With DFT (PBE), we obtain for a (11-20)-oriented surface of A-type yttrium oxide (11.0 Å thick) an electron affinity of 1.55 eV. In experiments on Y2O3 (Ia-3), the electron affinity is 1.84 eV.